Calculated properties

Within ensemble Monte Carlo (on r2SCAN's valleys corrected by HSE06), Ca₂CdSe₃ (space group Cc, no. 9) is found to have an average electron transit velocity for the first 50 nm traveled in a 100 kV/cm field of 1.17 10⁷ cm/s and a v_drift (electrons, F = 100 kV/cm) of 1.18 10⁷ cm/s. Within ensemble Monte Carlo (on r2SCAN's valleys corrected by HSE06), YInSe₃ (space group R3m, no. 160) is found to have an average electron transit velocity for the first 50 nm traveled in a 100 kV/cm field of 1.86 10⁷ cm/s and a v_drift (electrons, F = 100 kV/cm) of 0.93 10⁷ cm/s. Within ensemble Monte Carlo (on r2SCAN's valleys corrected by HSE06), CaHg₂Te₃ (space group Cc, no. 9) is found to have an average electron transit velocity for the first 50 nm traveled in a 100 kV/cm field of 3.05 10⁷ cm/s and a v_drift (electrons, F = 100 kV/cm) of 0.47 10⁷ cm/s. Within ensemble Monte Carlo (on r2SCAN's valleys corrected by HSE06), YGaN₂ (space group Pna2₁, no. 33) (bands: hse06, direction: fastest, kelvin: 300, field: 100, length: 50) is found to have an average electron transit velocity for the first 50 nm traveled in a 100 kV/cm field of 1.29 10⁷ cm/s and an electron drift mobility in the field direction from Monte Carlo simulation of 390 cm² V⁻¹ s⁻¹. Within ensemble Monte Carlo (on r2SCAN's valleys corrected by HSE06, with an input set by hand), kesterite Ag₂ZnSiSe₄ (bands: hse06, direction: fastest, kelvin: 300, field: 100, length: 50, height: 0.65) (remark: with an input chosen by hand) is found to have an average electron transit velocity for the first 50 nm traveled in a 100 kV/cm field of 3.22 10⁷ cm/s and an electron drift mobility in the field direction from Monte Carlo simulation of 880 cm² V⁻¹ s⁻¹. KAlTe₂ (space group I4/mcm, no. 140) was studied in ensemble Monte Carlo (on r2SCAN's valleys corrected by HSE06), where its average electron transit velocity for the first 50 nm traveled in a 100 kV/cm field equals 1.18 10⁷ cm/s and its v_drift (electrons, F = 100 kV/cm) equals 0.95 10⁷ cm/s. Within ensemble Monte Carlo (on r2SCAN's valleys corrected by HSE06, with an input set by hand), MgZn₂Se₃ (space group Cc, no. 9) (bands: hse06, direction: fastest, kelvin: 300, field: 100, length: 50, mass: 0.175, screening: 0.072, height: 0.9) (remark: with an input chosen by hand) is found to have an average electron transit velocity for the first 50 nm traveled in a 100 kV/cm field of 2.12 10⁷ cm/s and an electron drift mobility in the field direction from Monte Carlo simulation of 380 cm² V⁻¹ s⁻¹. Ag₂ZnSiTeSe₃ (space group Cm, no. 8) was studied in ensemble Monte Carlo (on r2SCAN's valleys corrected by HSE06), where its average electron transit velocity for the first 50 nm traveled in a 100 kV/cm field equals 3.41 10⁷ cm/s and its v_drift (electrons, F = 100 kV/cm) equals 0.82 10⁷ cm/s. Within ensemble Monte Carlo (on r2SCAN's valleys corrected by HSE06), ordered Mg₀.₇₅Cd₀.₂₅Se (space group P4̄3m, no. 215) is found to have an average electron transit velocity for the first 50 nm traveled in a 100 kV/cm field of 2.03 10⁷ cm/s and a v_drift (electrons, F = 100 kV/cm) of 1.60 10⁷ cm/s. Within ensemble Monte Carlo (on r2SCAN's valleys corrected by HSE06), YSbSe₃ (space group P2₁/m, no. 11) is found to have an average electron transit velocity for the first 50 nm traveled in a 100 kV/cm field of 0.85 10⁷ cm/s and a v_drift (electrons, F = 100 kV/cm) of 0.86 10⁷ cm/s. MgIn₂S₄ (magnesium indium sulfide) (space group Imma, no. 74) (bands: hse06, direction: fastest, kelvin: 300, field: 100, length: 50) was studied in ensemble Monte Carlo (on r2SCAN's valleys corrected by HSE06), where its average electron transit velocity for the first 50 nm traveled in a 100 kV/cm field equals 2.44 10⁷ cm/s and its electron drift mobility in the field direction from Monte Carlo simulation equals 510 cm² V⁻¹ s⁻¹. Within ensemble Monte Carlo (on r2SCAN's valleys corrected by HSE06), AgZn2GaSe4 (space group I-42m) is found to have an average electron transit velocity for the first 50 nm traveled in a 100 kV/cm field of 3.72 10⁷ cm/s and a v_drift (electrons, F = 100 kV/cm) of 0.69 10⁷ cm/s.